DFT results

With rVV10, we obtain for C₇H₅NTe₅ in P1̄ a formation energy of 0.32 eV/atom.
Calculations on TiTa2Fe3 in P4/mmm with LDA yield a formation energy of -0.31 eV/atom.
Calculations on Ca₃YPt₄ in I4/mmm with PBEsol yield a formation energy of -0.91 eV/atom.
Calculations on K₂CuAuCl₆ in I4/mmm with r2SCAN yield a formation energy of -1.25 eV/atom.
With HSE06, we obtain for CaHgGe in Pnma (remark: doubtful: it includes the strain energy of another functional's geometry) a formation energy of -0.47 eV/atom.
Calculations on Pb6SnO8 in Fm-3m with PBEsol+D3(BJ) yield a formation energy of -1.13 eV/atom.
Calculations on Cu₃BiTe₄ in I4̄2m with PBEsol yield a formation energy of -0.02 eV/atom.
Calculations on ordered Cs₀.₅K₀.₅CdAs in P3m1 with rSCAN yield a formation energy of -0.43 eV/atom.
Calculations on Pt₃Ag₂Cu₂ in C2/m with HSE06 yield a formation energy of -0.07 eV/atom.
Calculations on Sr₃SiH₂ in Cmcm with PBEsol yield a formation energy of -0.44 eV/atom.
With SevenNet-0 (machine-learned potential), we obtain for V2NbCu3 in P4/mmm a formation energy of 0.15 eV/atom.
Calculations on MgSc₂Pb₂ in P4/mbm with SCAN (remark: doubtful: it includes the strain energy of another functional's geometry) yield a formation energy of -0.51 eV/atom.
With SOGGA11, we obtain for gamma''-NbNi₃ in I4/mmm a formation energy of -0.28 eV/atom. In the lab, NbNi3 (δ) shows a formation enthalpy of -130 kJ/mol, or -0.33 eV/atom.
With r2SCAN, we obtain for Ta₄AlSn in I422 a formation energy of 0.03 eV/atom.
Calculations on Mn₃Rh in P4̄m2 with PBEsol yield a formation energy of -0.04 eV/atom.
Calculations on ordered Ni₅Al₀.₅Ga₀.₅As in I4/mmm with SCAN (remark: doubtful: it includes the strain energy of another functional's geometry) yield a formation energy of -0.37 eV/atom.
With vdW-DF-C09, we obtain for SrPt₂Zn₃ in C2/m (remark: doubtful: it includes the strain energy of another functional's geometry) a formation energy of -0.54 eV/atom.
Calculations on Co₃Ga₂Al₂ in R3̄m with PET-OMat-S (machine-learned potential) yield a formation energy of -0.39 eV/atom.
Calculations on AgTiTe₂ in Cm with rMS-RPBEl (remark: doubtful: it includes the strain energy of another functional's geometry) yield a formation energy of -0.42 eV/atom.
With PBEsol, we obtain for TiW₂NiSi₄ in Pm a formation energy of -0.30 eV/atom.
With HSE06, we obtain for HfCuGa in P6̄2m a formation energy of -0.41 eV/atom.
With PET-OMat-S (machine-learned potential), we obtain for CrV₂WN₄ in P6̄m2 a formation energy of -0.84 eV/atom.
With SevenNet-0 (machine-learned potential), we obtain for Y5Ti3N8 in R-3m (C2/m order with 50% unlike pairs) a formation energy of -1.59 eV/atom.
Calculations on Al₂Se₃S₂ in Cm with PBEsol yield a formation energy of -0.63 eV/atom.
With rev-vdW-DF2, we obtain for SnSe (stannous selenide) in F4̄3m a formation energy of -0.16 eV/atom. In the lab, SnSe (SOL-B) shows a formation enthalpy of -22.6 kcal/mol (298 K).
With r2SCAN+D3(BJ), we obtain for C₃S₂ (tricarbon disulfide) in Cmce a formation energy of 0.54 eV/atom.
Calculations on Pb₂CdSnS₄ in P4mm with LAK (remark: doubtful: it includes the strain energy of another functional's geometry) yield a formation energy of -0.66 eV/atom.
With PBEsol, we obtain for ZrCuGe in P4/nmm a formation energy of -0.66 eV/atom.
Calculations on C₆H₁₂N₂O₄ in P1̄ with r2SCAN+D3(BJ) yield a formation energy of -0.53 eV/atom.
With PBEsol, we obtain for LaInHgS₃ in Cmcm a formation energy of -0.98 eV/atom.
Calculations on Mo6IrRh in Pm-3 with r2SCAN yield a formation energy of -0.04 eV/atom.
Calculations on ordered Sc₂Si₀.₅Ge₀.₅Te in P2/m with PBEsol yield a formation energy of -1.03 eV/atom.